DFT results

Sc2NbPd9 [P4/mmm] was studied in r2SCAN, where its mean net atomic charge of Sc from Bader analysis equals 1.66 e, its mean net atomic charge of Nb from Bader analysis equals 1.52 e and its mean net atomic charge of Pd from Bader analysis equals -0.54 e.

CaMgPt2Al [I-4m2] was studied in r2SCAN, where its mean net atomic charge of Ca from Bader analysis equals 1.46 e, its mean net atomic charge of Mg from Bader analysis equals 1.58 e, its mean net atomic charge of Pt from Bader analysis equals -2.38 e and its mean net atomic charge of Al from Bader analysis equals 1.74 e.

Within r2SCAN, Na2CuF6 [P21/c] is found to have a mean net atomic charge of Na from Bader analysis of 0.92 e, a mean net atomic charge of Cu from Bader analysis of 1.81 e and a mean net atomic charge of F from Bader analysis of -0.61 e.

Within r2SCAN, Cu2Ga3 [C2/c] is found to have a mean net atomic charge of Cu from Bader analysis of -0.24 e and a mean net atomic charge of Ga from Bader analysis of 0.16 e.

CH8N3O3P [P21] was studied in r2SCAN+rVV10, where its mean net atomic charge of C from Bader analysis equals 1.84 e, its mean net atomic charge of H from Bader analysis equals 0.39 e, its mean net atomic charge of P from Bader analysis equals 3.65 e, its mean net atomic charge of O from Bader analysis equals -1.52 e and its mean net atomic charge of N from Bader analysis equals -1.34 e.

Within r2SCAN, Li6NBr3 [Ibca] is found to have a mean net atomic charge of Li from Bader analysis of 0.88 e, a mean net atomic charge of N from Bader analysis of -2.48 e and a mean net atomic charge of Br from Bader analysis of -0.94 e.

Ba2Zn4In3Ga [P-4m2] was studied in r2SCAN, where its mean net atomic charge of Ba from Bader analysis equals 1.22 e, its mean net atomic charge of Zn from Bader analysis equals -0.29 e, its mean net atomic charge of In from Bader analysis equals -0.32 e and its mean net atomic charge of Ga from Bader analysis equals -0.33 e.

Within r2SCAN, Nb6CrGa2 [P-62m] is found to have a mean net atomic charge of Nb from Bader analysis of 0.52 e, a mean net atomic charge of Cr from Bader analysis of -0.83 e and a mean net atomic charge of Ga from Bader analysis of -1.13 e.

Within r2SCAN, cubic perovskite BaPbO3 is found to have a mean net atomic charge of Ba from Bader analysis of 1.61 e, a mean net atomic charge of Pb from Bader analysis of 2.16 e and a mean net atomic charge of O from Bader analysis of -1.25 e.

Within r2SCAN, MgHf4Pd15 [P4/mmm] is found to have a mean net atomic charge of Mg from Bader analysis of 1.60 e, a mean net atomic charge of Hf from Bader analysis of 1.84 e and a mean net atomic charge of Pd from Bader analysis of -0.60 e.

Within r2SCAN, Sc2Pt2Sn [C2/c] is found to have a mean net atomic charge of Sc from Bader analysis of 1.63 e, a mean net atomic charge of Pt from Bader analysis of -1.53 e and a mean net atomic charge of Sn from Bader analysis of -0.20 e.

Within r2SCAN, Pd4CuZn5 [P4/mmm] is found to have a mean net atomic charge of Pd from Bader analysis of -0.47 e, a mean net atomic charge of Cu from Bader analysis of -0.17 e and a mean net atomic charge of Zn from Bader analysis of 0.41 e.

NaYW2O8 [I-4] was studied in r2SCAN, where its mean net atomic charge of Na from Bader analysis equals 0.90 e, its mean net atomic charge of Y from Bader analysis equals 2.35 e, its mean net atomic charge of W from Bader analysis equals 3.01 e and its mean net atomic charge of O from Bader analysis equals -1.16 e.

Rb4Cd2PbSn [Amm2] was studied in r2SCAN, where its mean net atomic charge of Rb from Bader analysis equals 0.70 e, its mean net atomic charge of Cd from Bader analysis equals -0.29 e, its mean net atomic charge of Pb from Bader analysis equals -1.11 e and its mean net atomic charge of Sn from Bader analysis equals -1.11 e.

Within r2SCAN, NaBrO4·H2O [C2/c] is found to have a mean net atomic charge of Na from Bader analysis of 0.90 e, a mean net atomic charge of H from Bader analysis of 0.62 e, a mean net atomic charge of Br from Bader analysis of 2.84 e and a mean net atomic charge of O from Bader analysis of -1.00 e.

Y2ScGa6 [P6/mmm] was studied in r2SCAN, where its mean net atomic charge of Y from Bader analysis equals 1.63 e, its mean net atomic charge of Sc from Bader analysis equals 1.55 e and its mean net atomic charge of Ga from Bader analysis equals -0.80 e.